First-principles data

1. AgTa [Pm-3m]: r2SCAN (remark: doubtful: two programs disagree under PBEsol) refractive index at 589 nm 2.601, extinction coefficient at 193 nm 2.253
2. Ga4InSb5 [Imm2]: MGGAC (remark: doubtful) refractive index at 589 nm 4.171, extinction coefficient at 589 nm 0.296
3. TaSn3S6Se2 [Pm]: r²SCAN+rVV10 refractive index at 589 nm 2.702, extinction coefficient at 589 nm 0.595, refractive index at 193 nm 2.370, extinction coefficient at 193 nm 2.230
4. Fe6MoSi4W [I4/mmm]: r2SCAN (remark: doubtful: two programs disagree under PBEsol) refractive index at 589 nm 4.602, extinction coefficient at 589 nm 3.407, extinction coefficient at 193 nm 1.982
5. Mg3Cd5Si4 [P-43m]: r2SCAN (remark: doubtful) refractive index at 589 nm 5.370, refractive index at 193 nm 0.512
6. MgIn5O8 [F-43m]: r2SCAN refractive index at 589 nm 1.138, extinction coefficient at 589 nm 0.251, refractive index at 193 nm 1.869, extinction coefficient at 193 nm 0.556
7. N2VZr [P4/mmm]: r2SCAN refractive index at 589 nm 2.020, refractive index at 193 nm 2.495, extinction coefficient at 193 nm 1.464
8. AgGa2InS4 [I4/m]: HSE06 (remark: doubtful) refractive index at 589 nm 2.760, extinction coefficient at 589 nm 0.884, extinction coefficient at 193 nm 1.724